formula, system, method, remark, "E_seg at the most stable site (reference: most stable site in bulk Al, negative = bound) [eV]"
Cu at the Σ5 (310)[001] symmetric tilt grain boundary in fcc Al, 0.99 solute atoms per nm², RPBE, the same calculation in r2SCAN missed its lab check, -0.35